1. monoclinic ZrO2 in P21/c, F on O's site next to a vacancy of Zr, charge -3, on the O site with 3 Zr at 2.05 to 2.16 Å: r²SCAN Bader charge of one O atom 3.6 Å from the defect center (lower value of the 2 types at that distance) -1.37 e, q_Bader(O) for one atom 3.6 Å from the defect center (higher of 2 distinct values at this distance) -1.31 e
2. InGaZnO4 in P2/m, Hf on In's site next to Hf on In's site, Ga and Zn ordered in rows, charge +2, on the In site with 6 O at 2.17 to 2.23 Å, atom: O with 1 Zn at 2.08 Å, 2 Hf at 2.09 to 2.18 Å and 1 In at 2.19 Å, 2.1 Å from the defect: r²SCAN ground-state q_Bader(O) -1.32 e, Bader charge difference Δq of O (defective minus pristine crystal) -0.04 e
3. monoclinic hafnia, O_{i}–Sn_{Hf} pair, q = +2: r²SCAN Bader charge of one O atom 3.6 Å from the defect center -1.33 e, Bader charge of one O atom 3.8 Å from the defect center -1.35 e, Bader charge of one O atom 4.6 Å from the defect center -1.33 e
4. amorphous Ta2O5 between TiN(001) electrodes, O atom (bonded to 2 Ta at 1.80 to 2.13 Å with an angle of 145°; 3.7 Å into the amorphous Ta2O5 from the electrode's outer plane) in a stack: r²SCAN (remark: one small model of the interface) net atomic charge of O from Bader analysis of the ground state -1.14 e
5. added oxygen atom in amorphous Ti42Si8N50, in one cell, at the highest saddle of the easiest endless path, with nearby atoms Si 1.72, Ti 2.15, Ti 2.19, Ti 2.71 Å away: r²SCAN (remark: a learned potential made the glass) QTAIM charge on O -1.43 e, approximate partial molar volume of oxygen (per atom) -5.5 Å3, largest shift in a host atom's position (one nitrogen atom) 0.75 Å
6. tetragonal STO in I4/mcm, v_{Ti}–v_{O} pair, charge -2, on the O site with 2 Ti at 1.96 Å and 4 Sr at 2.67 to 2.85 Å: r²SCAN Bader charge of one O atom 2.2 Å from the defect center -1.22 e, avg. Bader charge (3 O sites, 2.3 Å from defect center) -1.23 e, avg. Bader charge (2 Sr sites, 2.9 Å from defect center) 1.61 e, avg. Bader charge (2 Sr sites, 3.0 Å from defect center) 1.62 e, Bader charge of one Ti atom 3.0 Å from the defect center 2.18 e, Bader charge of one O atom 3.1 Å from the defect center -1.24 e
7. amorphous Al2O3 with a surface OH density of 7.2 nm⁻², O atom (bonded to W) of intact adsorbed WOCl4, at a coverage of 0.90/nm²: r2SCAN on r2SCAN+rVV10 geometries (remark: one small patch, and a learned potential made the glass; the surface is metastable, as it has a lower form; a bond of the surface opens; less sure, as electrons probably drifted into a level that the hole pulls down) Bader charge on core-ionised O, counting the hole's positive charge -0.50 e, adsorbate Bader electron gain in the core-hole state (overstates charge transfer) 0.17
8. Ru(0001)-p(2×2)-O (θ = 1/4, hcp sites), O atom (in O2Ru; bonded to Ru, and to Ru of the surface) of reacted RuO4 (split into O2Ru (on Ru) and 2 × O (on Ru)), at a coverage of 0.99/nm²: r2SCAN on r2SCAN+rVV10 geometries (remark: other products may be lower) Bader atomic charge q(O) in the electronic ground state -0.78 e, Bader charge on core-ionised O, counting the hole's positive charge -0.60 e, adsorbate Bader electron gain in the core-hole state (overstates charge transfer) 0.87
9. quartz (silicon dioxide) in P3221, Ge_{Si}–Ge_{Si} pair, q = 0: r²SCAN Bader charge of one O atom 0.7 Å from the defect center -1.27 e, avg. Bader charge (2 O sites, 2.3 Å from defect center) -1.46 e, Bader charge of one O atom 2.7 Å from the defect center -1.46 e, Bader charge of one O atom 2.8 Å from the defect center -1.46 e, avg. Bader charge (2 O sites, 2.9 Å from defect center) -1.46 e, avg. Bader charge (2 Si sites, 3.5 Å from defect center) 3.25 e
10. Cl-covered Si(100)-p(2×1) with all dimers doubly occupied (one Cl per dimer Si), O atom (in O2S; bonded to S, and to Si of the surface) of reacted SO2 (inserted into a surface Si-Si bond), at a coverage of 0.85/nm²: r2SCAN on r2SCAN+rVV10 geometries (remark: other products may be lower) Bader atomic charge q(O) in the electronic ground state -1.40 e, Bader charge on core-ionised O, counting the hole's positive charge -0.85 e, adsorbate Bader electron gain in the core-hole state (overstates charge transfer) 0.38
11. added oxygen atom in amorphous Ti35Al15N50, in one cell, at the highest saddle of the easiest endless path, with nearby atoms Ti 1.80, Ti 1.94, N 2.41 Å away: r²SCAN (remark: a learned potential made the glass) QTAIM charge on O -1.14 e, approximate partial molar volume of oxygen (per atom) 9.2 Å3, change in the cell's magnetic moment on adding O -2.05 μB, largest shift in a host atom's position (one nitrogen atom) 0.78 Å
12. AlN(10-10) (clean surface), O atom (bonded to Mo, and to Al of the surface) of intact adsorbed MoO2Cl2, at a coverage of 1.08/nm²: r2SCAN on r2SCAN+rVV10 geometries (remark: partly dissociated, with a bond stretched by over 18%; at best metastable, as a reacted form is lower) Bader atomic charge q(O) in the electronic ground state -1.13 e
13. bixbyite indium(III) oxide, Si_{In}–N_{O} pair, q = 0, 6-fold coordinated In site, host In–O bond lengths 2.13–2.23 Å: r²SCAN avg. Bader charge (3 O sites, 3.6 Å from defect center) -1.29 e, avg. Bader charge (2 O sites, 3.7 Å from defect center) -1.28 e, Bader charge of one In atom 3.8 Å from the defect center 1.91 e, Bader charge of one In atom 3.9 Å from the defect center 1.91 e, Bader charge of one O atom 4.2 Å from the defect center -1.27 e, Bader charge of one O atom 4.8 Å from the defect center -1.27 e
14. HfZrO4 in Pc, N on O's site, polar orthorhombic phase, Hf and Zr in alternate (001) planes, charge +3, on the O site with 2 Zr at 2.04 to 2.16 Å and 1 Hf at 2.13 Å: r²SCAN Bader charge of one O atom 1.9 Å from the defect center -0.92 e, Bader charge of one O atom 2.0 Å from the defect center -0.88 e, Bader charge of one Zr atom 2.1 Å from the defect center 2.60 e, Bader charge of one Hf atom 2.2 Å from the defect center 2.59 e, avg. Bader charge (4 O sites, 2.7 Å from defect center) -1.33 e, Bader charge of one O atom 3.0 Å from the defect center -1.32 e
15. monoclinic ZrO2(010) between TiN(001) electrodes with 5.5 more O per nm², O atom (bonded to 4 Zr at 2.16 to 2.46 Å; 2.8 Å from the defect's centre; 4.4 Å into the monoclinic ZrO2(010) from the electrode's outer plane) at Cl on O's site (2.1 Å into the monoclinic ZrO2(010) from the electrode's outer plane) in a stack: r²SCAN (remark: one small model of the interface) net atomic charge of O from Bader analysis of the ground state -1.36 e, screening charge (electrons gained) on the core-hole atom in bands within roughly 1 eV of E_F 0.00
16. Ti5Si3 in P63/mcm, O migration by the interstitial mechanism, at the highest saddle for diffusion along [001], O next to 3 Ti: r²SCAN net Bader charge of oxygen -1.31 e, QTAIM atomic basin volume of O 12.1 Å3
17. β-gallium(III) oxide in C2/m, N_{O}–C_{O} pair, q = +3, 3-fold coordinated O site, host O–Ga bond lengths 1.84–1.94 Å: r²SCAN avg. Bader charge (2 O sites, 4.2 Å from defect center) -1.29 e, Bader charge of one Ga atom 4.6 Å from the defect center 1.96 e
18. Ru2Al3 in I4/mmm, oxygen diffusing interstitially, at the energy maximum along the (001) in-plane migration path, 4 Al and 2 Ru around O: r²SCAN net Bader charge of oxygen -1.69 e, QTAIM atomic basin volume of O 10.2 Å3
19. hydroxylated wurtzite ZnO(0001), with 5.6 bridging OH per nm², surface O atom (bonded to H and 3 Zn; level with the surface's top heavy atom; one of 6 alike): r2SCAN on r2SCAN+rVV10 geometries (remark: the slab has an unscreened polarization field) Bader atomic charge q(O) in the electronic ground state -1.30 e, Bader charge on core-ionised O, counting the hole's positive charge -0.84 e
20. bare hexagonal La2O3(0001) surface, surface O atom (bonded to 6 La; 2.0 Å below the adsorbate-free surface's top heavy atom) beside the adsorbed product of the step MoO2Cl2 → MoO2Cl* + Cl*, at a coverage of 0.83/nm²: r2SCAN on r2SCAN+rVV10 geometries (remark: the product may have lower forms) Bader atomic charge q(O) in the electronic ground state -1.43 e
21. clean Mo(110), O atom (in C6H5CoO; bonded to C, and to 2 Mo of the surface) of the adsorbed product of the step CoCp(CO)2 → Co(C5H5)(CO)* + CO*, at a coverage of 0.89/nm²: r2SCAN on r2SCAN+rVV10 geometries (remark: the product may have lower forms) Bader atomic charge q(O) in the electronic ground state -1.15 e, Bader charge on core-ionised O, counting the hole's positive charge -0.76 e, adsorbate Bader electron gain in the core-hole state (overstates charge transfer) 0.82
22. monoclinic HfO2(010) sandwiched between TiN(001) electrodes with an excess of 3.7 O atoms/nm², O atom (bonded to 1 Mg at 1.96 Å and 2 Hf at 1.96 to 2.06 Å; bonded to the added Mg; 4.2 Å into the monoclinic HfO2(010) from the electrode's outer plane) at Mg on Hf's site (3.2 Å into the monoclinic HfO2(010) from the electrode's outer plane) in a stack: r²SCAN (remark: one small model of the interface) net atomic charge of O from Bader analysis of the ground state -1.36 e, screening charge (electrons gained) on the core-hole atom in bands within roughly 1 eV of E_F 0.00